RPBE predicts that BiIn3Te2(2 1 1) surface in I4/mmm, No. 139 has a work function Φ of 4.3 eV.